DFT results

r2SCAN run on Zr₃V₃C(311) [Fd-3m] finished: surface energy per unit area = 2.04 J m⁻²
r2SCAN run on TaOI₂ [C2/m] finished: optical dielectric constant calculated with r2SCAN = 6.50
r2SCAN run on TiNi₂Cu [Pmmn] finished: mass per unit volume = 8.07 g/cm³, energy relative to competing phases = 23 meV/atom, cohesive energy of the solid = 4.78 eV/atom, total density of states (TDOS) at E_F = 0.51 per eV per atom
r2SCAN run on BiPd2O4 [P-1], neutral O vacancy finished: change in net magnetic moment per vacancy = 0.00 μ_B